DFT results

According to r²SCAN+rVV10, N adsorbed on clean Mo(211), coverage 6.2 nm⁻² (lateral cell area of 0.97 nm²) (remark: from a provisional projection; r2SCAN+rVV10's magnetism here may be an artefact) has a mean ICOHP of the intact back bonds to Mo before the modification (surface Mo bonded to 1 N of the added atoms) of -2.13 eV and a mean ICOHP of the intact back bonds to Mo after the modification (surface Mo bonded to 1 N of the added atoms) of -1.86 eV.
At the r²SCAN+rVV10 level, an initially bare α-MoO₃(010) slab carrying 10.8 adsorbed HCl per nm² (lateral cell area of 1.29 nm²) (remark: a rebuilt layer, which a real surface needn't reach; from a provisional projection; the slab may be too thin) shows a mean ICOHP of the intact back bonds to Mo before the modification (lifted surface O bonded to 2 H of the added atoms) of -2.73 eV and a mean ICOHP of the intact back bonds to Mo after the modification (lifted surface O bonded to 2 H of the added atoms) of -3.30 eV.